Calculated properties

1. pristine (-111) facet of m-HfO<sub>2</sub>, Zr atom (in C6H18N3Zr; bonded to 3 N, and to 3 O of the surface) of the adsorbed product of the step Zr(NMe2)4 → Zr(NMe2)3* + NMe2*, surface concentration Γ = 0.76 nm⁻²: r²SCAN+rVV10 (remark: the product may have lower forms) shortest Zr–N bond 2.05 angstrom, Zr-N bond length (max) 2.22 angstrom, minimum Zr–O bond distance to the substrate 1.98 angstrom, max. Zr-O bond length (adsorbate-substrate) 2.48 angstrom, height z (z = 0 at the top heavy atom of the adsorbate-free surface) 1.2 angstrom
2. clean Mo(110), surface Mo atom (bonded to H and 10 Mo; 0.1 Å above the adsorbate-free surface's top heavy atom) beside intact adsorbed (3-aminopropyl)triethoxysilane, surface concentration Γ = 0.65 nm⁻²: RPBE ΔSCF on r²SCAN+rVV10 geometries (remark: its lab check passed, but had no case like this) Mo 3d5/2 BE (vs. E<sub>F</sub>, one-point calibration to experiment) 227.67 eV, Mo 3d5/2 binding energy shift relative to the substrate peak -0.22 eV
3. the reaction H2O2* → OOH* + H* on Ir(111) precovered with 1.9 hfac per nm², 1.61 nm² cell, hfac: hexafluoroacetylacetonate: harmonic transition-state theory on rev-vdW-DF2 (remark: this method missed its lab check on clean surfaces' barriers; the barrier may be far too high, as the path may not begin at the reactant's lowest pose; any barrier to entering the layer is left out; only an estimate, as no saddle converged; may be too fast, as any rise to the separated fragments isn't counted; a reactant or product has no intact minimum; further bonds break past the saddle) common logarithm of the reaction probability per surface collision from the gas phase at 300 °C, layer blocking not included -1.2
4. RuOF<sub>4</sub> + AlH(CH<sub>3</sub>)<sub>2</sub> → RuH(O)F<sub>3</sub> + Al(CH<sub>3</sub>)<sub>2</sub>F (gas-phase ligand exchange): transition-state theory with Eckart tunneling on PW6B95-D3(BJ)//ωB97X-D3(BJ) (remark: not checked against measurements; a far lower saddle may exist; overstated, as the saddle lies below the reactants) base-10 logarithm of the limiting high-pressure rate constant k<sub>∞</sub> in cm³ molecule⁻¹ s⁻¹ at 100 °C -9.8, base-10 logarithm of the limiting high-pressure rate constant k<sub>∞</sub> in cm³ molecule⁻¹ s⁻¹ at 200 °C -10.6, base-10 logarithm of the limiting high-pressure rate constant k<sub>∞</sub> in cm³ molecule⁻¹ s⁻¹ at 300 °C -11.2, base-10 logarithm of the limiting high-pressure rate constant k<sub>∞</sub> in cm³ molecule⁻¹ s⁻¹ at 400 °C -11.6
5. CuAu-I ordered InGaAs2 in P-4m2, Sb on Ga's site, net spin 0 μB at charge +2 and 1 μB at charge +1: HISS (remark: such values missed their lab check) vertical electron photoionization energy of the defect in charge state +1 0.46 eV, vertical emission energy for radiative hole capture at charge state +1 0.48 eV, vertical hole photoionization energy of the defect in charge state +2 0.91 eV
6. MgO in Fm-3m, Li on Mg's site next to interstitial H, charge 0, atom: Li with 1 H at 1.74 Å and 5 O at 1.85 to 2.31 Å, part of the defect: PBEsol ΔSCF on r²SCAN geometries (remark: such values missed their lab check, which had only other elements) Li 1s core-level binding energy shift relative to substitutional Li on the Mg site in charge state -1 0.55 eV
7. grain-boundary diffusion of S along the (10-11)[1-210] symmetric tilt boundary of hcp Ru: RPBE (remark: the same calculation in r2SCAN missed its lab check) E<sub>seg</sub> relative to the most stable bulk Ru site (negative = bound) -0.96 eV
8. α-Ge, mercury on a lattice site, most favourable atomic arrangement for each defect charge: HSE06 (remark: the spin is unsure) V<sub>rel</sub> (q = 0) 10.6 Å³, strain derivative of the formation energy in charge state 0 under tensile biaxial strain in the (001) plane -62 meV/%, lowest slope of formation energy vs. tensile strain among defect orientations, uniaxial stress along [110], charge 0 -57 meV/%, dE_f/dε for uniaxial stress ∥ [110] (ε > 0 in tension, q = 0, max. over orientations) -4 meV/%
9. reaction AlH3(N(CH3)3)* → AlH2(N(CH3)3)* + H* on Al-terminated D023-ZrAl3(110): r²SCAN+rVV10//rev-vdW-DF2 (remark: this method puts whole depositions too far uphill) reaction energy relative to isolated adsorbed species, without coadsorbate interactions -0.12 eV
10. Rh in Fm-3m, cubic, randomly distributed Ag_Rh substitutional defects, defect-to-lattice-site ratio 5.8:100: r²SCAN on PBEsol geometries N(E<sub>F</sub>) 1.2 states/(eV atom)
11. alpha-Al<sub>2</sub>O<sub>3</sub> in R-3c, rhombohedral, copper interstitial neighboring magnesium substituting for aluminum, charge +1, spin 1/2, about C1 symmetry, nucleus: Cu with 6 O at 1.94 to 2.09 Å, 1 Mg at 2.20 Å and 1 Al at 2.26 Å, part of the defect and with the most spin: PBEsol on HSE06 geometries (remark: transition-metal guests' couplings missed their lab check; much of the isotropic part may be the PAW potential's error; the orbital term is left out, and may be large) Fermi contact contribution to the ⁶³Cu hyperfine coupling -193 MHz
12. Al<sub>2</sub>SiO<sub>5</sub> in non-crystalline form, reaction Al-O + H2 → Al-H + H-O of one molecule with one Al-O bond, attack at Al 4-fold coordinated by O, leaving O 2-fold coordinated by Al with a 126° bond angle, one 1.7 Å bond chosen for low TS and product energies: r²SCAN+rVV10 (remark: not checked against measurements; a learned potential made the glass; the search is unsure in glasses with a metal) energy of the pre-reaction complex relative to the gas-phase molecule and the bare glass -0.04 eV